Simulation summary

We ran r2SCAN+U on rhombohedral TaV(PO₄)₃ (R3c) and found that its site-resolved magnetic moment (V) is 0.82 μB.

We ran r2SCAN on orthorhombic ScZrRh (Cmcm) and found that its shear modulus is 50.3 GPa, its elastic modulus (E) is 130 GPa, its transverse contraction ratio is 0.30, its density is 6.97 g/cm^3, its B is 105 GPa and its universal anisotropy index A^U is 0.37.

When orthorhombic Sc₃Cu (Pnma) is calculated with r2SCAN, the interstitial electron count per f.u. is 0.56.

When triclinic KSbSe₂ (P1̄) is calculated with r2SCAN+rVV10, the single-crystal elastic constant C11 is 40.5 GPa, the single-crystal elastic constant C12 is 9.5 GPa, the single-crystal elastic constant C13 is 7.3 GPa, the single-crystal elastic constant C22 is 37.5 GPa, the single-crystal elastic constant C23 is 9.8 GPa and the single-crystal elastic constant C33 is 60.3 GPa.

When monoclinic Ba₃PAt₂ (C2/m) is calculated with r2SCAN+rVV10, the average Ba Bader charge is 1.25 e, the average P Bader charge is -2.01 e and the average At Bader charge is -0.88 e.

We ran HSE06 on monoclinic SrLaNiRuO₆ (Pc) and found that its max. abs. magnetic moment per Ni atom (within atomic spheres) is 1.70 μB, its max. abs. magnetic moment per Ru atom (within atomic spheres) is 1.64 μB and its max. abs. magnetic moment per O atom (within atomic spheres) is 0.15 μB.

When orthorhombic Ta₅Mn (Cmmm) is calculated with r2SCAN, the magnetic moment is 0.00 μB per atom.

We ran r2SCAN on Pr2Co15Al2 (R-3m) (remark: metallic, and in good metals electrons carry most of the heat) and found that its Pugh's ratio B/G is 2.77, its speed of sound (longitudinal) is 5.18 km/s, its v_t is 2.56 km/s, its average sound velocity is 2.87 km/s, its Θ_D is 361 K and its theoretical minimum κ_L is 1.0 W/(m·K).

We ran r2SCAN on MgZr5 (Cmmm) and found that its formation energy is 0.05 eV/atom.

When CaScMg2Pd4 (R-3m) is calculated with r2SCAN, the colour parameter L* is 78, the CIELAB a* is -1, the colour coordinate b* is 6 and the CIE 1976 a,b chroma is 6.

When monoclinic Hf₂CoP (P2₁/m) is calculated with r2SCAN (remark: metallic, and in good metals electrons carry most of the heat), the Pugh's ratio B/G is 1.83, the speed of sound (longitudinal) is 5.09 km/s, the v_t is 2.86 km/s, the average sound velocity is 3.19 km/s, the Θ_D is 376 K and the theoretical minimum κ_L is 0.95 W/(m·K).

When tetragonal AcAgOSe (P4/nmm) is calculated with r2SCAN shifted to the HSE06 gap, the refractive index at 589 nm (E ⊥ c) is 2.76 and the refractive index n_c at 589 nm is 2.68.

We ran r2SCAN on monoclinic Na₃Np₂ZrS₆ (C2/m) and found that its volume is 22.7 Å³ per atom.

We ran GW (G0W0@r2SCAN) on tetragonal Y₂GeMoO₈ (I4̄) and found that its calculated energy gap is 4.61 eV.

When orthorhombic CuNiTe₃ (Cmc2₁) is calculated with r2SCAN, the n(Te 5p) per atom summed over filled states is 4.3 and the band center ε_5p − E_F of occupied Te states is -3.78 eV.

When Rb2LiCeI6 (Fm-3m) is calculated with HSE06, the calculated energy gap is 4.04 eV.

When Bi2Se3 (P21/m) is calculated with HSE06, the calculated energy gap is 1.35 eV. When Bi2Se3 (tetradymite, R-3m) is measured, the band gap is 0.27 eV (298 K).

We ran r2SCAN on rhombohedral Hf₂CrFe₃ (R3̄m) and found that its logarithmic volume derivative of the magnetic moment is 1.84 and its B is 144 GPa.

We ran r2SCAN on trigonal Rb₃CaHg₂F₉ (P3̄m1) and found that its n(Rb 4p) per atom summed over filled states is 6.0, its DOS-weighted average of E − E_VBM over occupied Rb 4p states is -8.73 eV, its n(Hg 5d) per atom summed over filled states is 9.9, its DOS-weighted average of E − E_VBM over occupied Hg 5d states is -3.96 eV, its n(F 2p) per atom summed over filled states is 5.8 and its DOS-weighted average of E − E_VBM over occupied F 2p states is -2.42 eV.

We ran r2SCAN on trigonal SrCaAu₂Ge₂ (P3̄m1) and found that its single-crystal elastic constant C11 is 140 GPa, its single-crystal elastic constant C12 is 58.8 GPa, its single-crystal elastic constant C13 is 42.5 GPa, its single-crystal elastic constant C33 is 58.7 GPa, its single-crystal elastic constant C44 is 30.6 GPa and its single-crystal elastic constant C14 is 2.3 GPa.

When triclinic C₇H₉ClN₄O₄S (P1̄) is calculated with r2SCAN+rVV10, the single-crystal elastic constant C45 is -2.5 GPa, the single-crystal elastic constant C46 is -3.5 GPa and the single-crystal elastic constant C56 is 0.0 GPa.

When Ba2AgPtO6 (I4/m) is calculated with r2SCAN, the B is 97.3 GPa.

We ran r2SCAN+rVV10 on monoclinic HfTiTe₃ (P2₁/m) and found that its n(Hf 5d) per atom summed over filled states is 3.1, its n(Ti 3d) per atom summed over filled states is 2.9, its band center ε_3d − E_F of occupied Ti states is -2.01 eV, its n(Te 5s) per atom summed over filled states is 1.8, its band center ε_5s − E_F of occupied Te states is -11.86 eV and its n(Te 5p) per atom summed over filled states is 4.4.

We ran r2SCAN on LiPaNSe (R-3m) and found that its n(Pa 6d) per atom summed over filled states is 1.9, its DOS-weighted average of E − E_VBM over occupied Pa 6d states is -4.28 eV, its n(Pa 5f) per atom summed over filled states is 1.6, its DOS-weighted average of E − E_VBM over occupied Pa 5f states is -1.92 eV, its n(N 2p) per atom summed over filled states is 3.7 and its DOS-weighted average of E − E_VBM over occupied N 2p states is -3.99 eV.